Computed values

When Y5W2O12 (space group C2/m) is calculated with r²SCAN+U, the atomic volume is 13.2 Å³ per atom.

When interstitial C in Hf7As4 (space group C2/m) is calculated with r²SCAN, the binding energy of a single interstitial C atom is 0.43 eV, the excess volume of the cell with one added C atom over the pristine cell is 4.7 Å3 and the net spin moment change of the simulation cell after inserting one carbon atom is -0.55 μ_B.

We ran r²SCAN on yttrium(III) selenide (space group #70) and found that its bulk modulus B_0 is 44 GPa.

We ran r²SCAN on lanthanum gallium titanium oxide (La8Ga2Ti2O19) (space group #2) and found that its modulus of rigidity is 50 GPa and its elastic modulus (E) is 131 GPa.

We ran DD-RSH-CAM with spin-orbit coupling on Cs2PtC2 (space group P-3m1) and found that its calculated E_g^dir − E_g (DD-RSH-CAM) is 0.06 eV.

We ran r²SCAN on Ru3Si (space group P4/mmm) and found that its modulus of rigidity is 184 GPa and its elastic modulus (E) is 459 GPa.

We ran r²SCAN on intermetallic IrSn2 (space group #225) and found that its ρ_calc is 11.04 g cm⁻³, its decomposition energy (negative if stable) is -45 meV/atom, its E_coh is 4.81 eV per atom and its density of states at the Fermi level is 0.41 per eV per atom.

When the (103) face of cadmium gallium tin arsenide (CdGa2SnAs4) (space group #121) is calculated with r²SCAN+rVV10, the surface energy γ is 0.76 J/m^2.

When praseodymium ruthenium silicide (Pr3RuSi3) (space group #12) is calculated with r²SCAN (remark: 4f moments left out), the highest magnetic moment on any atom is 0.16 μ_B, the saturation magnetic polarisation J_s is 0.00 T, the modulus of the electron spin polarization P(E_F) is 0.00 % and the E(lowest non-FM order) − E(FM) is -4 meV per magnetic atom.

We ran r²SCAN on intermetallic MgAg6Al3 (space group #11) and found that its modulus of rigidity is 36 GPa and its elastic modulus (E) is 96 GPa.

Experimentally, Sr2CuO3 (Immm) has an ordered moment of 0.06 μB (for Cu). When distrontium cuprate (space group #71) is calculated with r²SCAN+rVV10, the highest magnetic moment on any atom is 0.46 μ_B, the saturation magnetic polarisation J_s is 0.00 T and the E(lowest non-FM order) − E(FM) is -74 meV per magnetic atom.

We ran r²SCAN on the (201) face of lanthanum palladium arsenide (LaPd4As2) (space group #136) and found that its surface energy γ is 1.15 J/m^2.

When aluminum monosulfide (space group #160) is calculated with rev-vdW-DF2, the atomic volume is 21.8 Å³ per atom.

We ran r²SCAN on the ordered Mg0.25Hg0.75S(102) surface (space group #121) and found that its r²SCAN adsorption energy E_ads of molecularly adsorbed H2 is -0.13 eV.

We ran GGA-PBEsol on lithium lanthanum ruthenium oxide (LiLa2RuO6) (space group #14) and found that its formation energy is -2.52 eV per atom.

When Bi5CoFe4O15 (space group P1) is calculated with r²SCAN, the formation energy is -1.44 eV per atom.

When the (114) surface of CaMg3Zn12Te16 (space group I-4m2) is calculated with r²SCAN, the surface energy γ is 0.31 J/m^2.

We ran r²SCAN on the (100) face of calcium aluminum antimonide (Ca3AlSb3) (space group #62) and found that its VBM depth below vacuum is 3.67 eV.

When HfGeSe3 (space group #62) is calculated with r²SCAN+rVV10, the ρ_calc is 6.24 g cm⁻³, the decomposition energy (negative if stable) is 14 meV/atom and the E_coh is 4.78 eV per atom.

When Ba2Pt3 (space group Cmce) is calculated with r²SCAN, the atomic volume is 25.2 Å³ per atom.

We ran r²SCAN on SrIr2Al9 (space group I41/amd) and found that its r.m.s. velocity on the Fermi surface is 3.23 10⁵ m/s, its plasma frequency along the a axis is 1.93 eV, its plasma energy along the b direction is 1.93 eV and its ħω_p,c is 3.70 eV.

When ordered MnGe0.0625Si0.9375O3 (space group #1) is calculated with r²SCAN+U, the Debye average elastic wave velocity (v_m) is 3.93 km/s, the max. P-wave velocity V_P over all directions is 8.16 km/s, the minimum sound velocity over all directions is 3.02 km/s, the polycrystalline specific acoustic impedance ρv_L is 24.6 MRayl and the minimum lattice thermal conductivity at 300 K (Cahill model) is 1.22 W m⁻¹ K⁻¹.

When In0.5Al0.5N (alloy, wurtzite, P63mc) is measured, the optical gap is 2.56 eV (film, sputtered on sapphire, degenerate n-type 10^20-10^21 cm-3, Burstein-Moss shifted). When ordered In0.5Al0.5N (space group #33) is calculated with HSE, the calculated bandgap is 2.79 eV.

We ran r²SCAN0 on Mg7PdSc16O32 (space group P-43m) (remark: the magnetic order is undecided) and found that its highest magnetic moment on any atom is 1.32 μ_B and its saturation magnetic polarisation J_s is 0.03 T.